Calculated properties

orthorhombic TaNb2Al [Cmmm, no. 65] / r²SCAN / volume per atom: 17 Å3/atom
monoclinic Na2ZnO2 [P21/c, no. 14] / r²SCAN / volume per atom: 13 Å3/atom
hexagonal AlS [P63/mmc, no. 194] / HSE06+D3 / volume per atom: 21 Å3/atom
tetragonal Au3Pb [I4/mmm, no. 139] / r²SCAN / volume per atom: 20 Å3/atom